First-principles data

Crystal; Case; Theory; Remark; Net s spin on the atom (in its PAW sphere) [electrons]; Net p spin on the atom (in its PAW sphere) [electrons]; Net d spin on the atom (in its PAW sphere) [electrons]
low-density a-InGaZnO4 (ρ = 4.75 g/cm³); "In atom (neighbours O at 2.16, 2.20, 2.34, 2.44 and 2.47 Å; nearest metal Ga at 3.06 Å; 2.06 Å from the defect) with the most spin in its sphere at an O vacancy (charge +1; the missing O was bonded to 1 In and 3 Zn; nearest metals In at 2.1 Å, Zn at 2.1 Å, Zn at 2.4 Å, Zn at 3.0 Å and Zn at 3.1 Å)"; HSE06 on r²SCAN geometries; "a learned potential made the glass; it may ionize in a larger cell; this form is never the stable one in HSE06"; 0.190; 0.049; 0.005